DFT results

* ZrNbGe2Sb2 (P4mm, No. 99): OFR2 DOS near EF (about ±0.4 eV) 0.311 states/eV per atom
* Sc10Ga3As3 (P-62m, No. 189), Zn substituting for Ga, on 1 of 6 sublattice sites: r²SCAN+SOC DOS near EF (about ±0.4 eV) 0.681 states/eV per atom
* Ba2CaRuO6 (I4/m, No. 87), neutral Ba vacancy, 30-atom simulation cell: PBEsol (remark: not the ground state) DOS near EF (about ±0.4 eV) 0.531 states/eV per atom, spin polarization ratio near the Fermi energy 28.86 %, total spin magnetic moment of the cell 2.882 μ_B, largest single-site spin moment (m_max) 0.699 μ_B
* EuCo2Si2 (I4/mmm, No. 139): v2-sregTM DOS near EF (about ±0.4 eV) 1.345 states/eV per atom, spin polarization ratio near the Fermi energy 63.44 %, largest single-site spin moment (m_max) 6.330 μ_B
* Ti6N (P-31m, No. 162): PBEsol DOS near EF (about ±0.4 eV) 0.963 states/eV per atom
* A15 Nb3Sn, Mo substituting for Nb, on 1 of 24 sublattice sites: r2SCAN DOS near EF (about ±0.4 eV) 1.064 states/eV per atom
* Ir2AlGaO8 (Imm2, No. 44): r2SCAN DOS near EF (about ±0.4 eV) 0.325 states/eV per atom, mixing energy relative to IrGaO4 and IrAlO4 in the I41md structure 2.286 meV atom⁻¹
* Ni3Zn (I4/mmm), neutral Zn vacancy, 32-atom cell: r2SCAN DOS near EF (about ±0.4 eV) 0.839 states/eV per atom, spin polarization ratio near the Fermi energy -54.95 %, total spin magnetic moment of the cell 10.86 μ_B, largest single-site spin moment (m_max) 0.599 μ_B
* HfNb7C6Si2 (P3m1, No. 156), W substituting for Nb (site 5 of 7), doped with 3.57% tungsten: PBEsol (remark: doubtful: a reported test of magnetic order or of stability may not show what is said of it) DOS near EF (about ±0.4 eV) 0.380 states/eV per atom
* SrAg2GaSn (Imm2, No. 44): rev-vdW-DF2 DOS near EF (about ±0.4 eV) 0.425 states/eV per atom
* Hf3TaS4Se4 (Cm, No. 8): rev-vdW-DF2 DOS near EF (about ±0.4 eV) 0.285 states/eV per atom
* CaRhAl11 (P-1, No. 2): optB88-vdW DOS near EF (about ±0.4 eV) 0.369 states/eV per atom